Fr₂KAmCl₆ (#225) / r2SCAN+rVV10 / mean Bader basin volume (Fr): 47.3 Å³ / mean Bader basin volume (K): 18.8 Å³ / mean Bader basin volume (Am): 19.2 Å³ / mean Bader basin volume (Cl): 36.6 Å³
MnCoP (#62) / DFT-r2SCAN / mean Bader basin volume (Mn): 9.8 Å³ / mean Bader basin volume (Co): 10.2 Å³ / mean Bader basin volume (P): 13.9 Å³